First-principles data

Task: estimate the r2SCAN+rVV10 result for the (011) face of Ca4Al2Ge2O10(O2) (space group #1).
Answer: specific surface energy 1.08 J/m2

Task: estimate the r2SCAN meta-GGA result for Pt2P2HS2Cl (100) (space group #7).
Answer: specific surface energy 0.04 J/m2

Q: What does r2SCAN meta-GGA give for Cs4GaAlBi4 (100) (space group #11)?
A: The specific surface energy is 0.17 J/m2.

Task: estimate the r2SCAN+rVV10 result for the (111) surface of Zr5SnTe2 (space group I4/mcm).
Answer: specific surface energy 1.35 J/m2

Q: What does r2SCAN meta-GGA give for iridium trioxide (21-31) (space group #167)?
A: The specific surface energy is 1.16 J/m2.

Q: What does r2SCAN meta-GGA give for the (21-31) surface of La3Y9Sc7Ga12SbO48 (space group R3) (remark: may be polar)?
A: The specific surface energy is 1.59 J/m2.

Q: What does r2SCAN+rVV10 give for the (211) surface of chalcopyrite GaAlAs2 (space group I-42d)?
A: The specific surface energy is 1.07 J/m2.

Q: What does r2SCAN meta-GGA give for the (100) surface of NbO2 (space group P21/c)?
A: The specific surface energy is 1.21 J/m2.

Q: What does r2SCAN+U give for Ni2Cr2Ge2O9 (0001) (space group #165)?
A: The specific surface energy is 1.64 J/m2.

Q: What does r2SCAN meta-GGA give for delta-tantalum nitride (311) (space group #225) (remark: perhaps lowered by a distortion)?
A: The specific surface energy is 1.20 J/m2.

Q: What does r2SCAN meta-GGA give for CaBe2Ge2-type PrIr2Si2 (104)?
A: The specific surface energy is 1.74 J/m2.

Q: What does r2SCAN meta-GGA give for Al4Si3O12 (100) (space group #12)?
A: The specific surface energy is 0.99 J/m2.